Calculations on a neutral S atom on C's site in H-terminated C(001)-2×1 diamond (1.01 nm² surface cell) with r²SCAN+rVV10 (remark: a carrier lies partly on the slab's underside; its electronic state is in doubt) yield a mean sulfur–host bond length in the fourth atomic layer under a dimer row of 1.69 Å, an average S–host bond length for S in the sixth atomic layer of 1.72 Å and a mean S–host bond length in the ninth atomic layer of 1.72 Å.